{"formula": "SrSnO3 (strontium tin oxide)", "sg": "I4/mmm", "xc": "r²SCANh", "net magnetic moment [μB per atom]": 0.00}
{"formula": "SrY3Sc4S8 (strontium yttrium scandium sulfide)", "sg": "P2/m", "xc": "DFT-r2SCAN", "net magnetic moment [μB per atom]": 0.00}
{"formula": "Ru4Al3Ge (ruthenium aluminum germanide)", "sg": "Pmmm", "xc": "DFT-r2SCAN", "net magnetic moment [μB per atom]": 0.00}
{"formula": "CdInBr3 (cadmium indium bromide)", "sg": "Pnma", "xc": "r²SCAN+rVV10", "net magnetic moment [μB per atom]": 0.00}
{"formula": "YCrF6", "sg": "R-3", "xc": "DFT-r2SCAN", "remark": "the magnetic order is undecided", "net magnetic moment [μB per atom]": 0.00}
{"formula": "Cu4Au4Te (copper gold telluride)", "sg": "P4/nmm", "xc": "DFT-r2SCAN", "net magnetic moment [μB per atom]": 0.00}
{"formula": "La3Bi2Ni2O4 (lanthanum bismuth nickel oxide)", "sg": "I4/mmm", "xc": "r²SCAN+rVV10", "net magnetic moment [μB per atom]": 0.00}
{"formula": "BeV2O4", "sg": "P21/c", "xc": "r²SCAN+U", "net magnetic moment [μB per atom]": 0.57}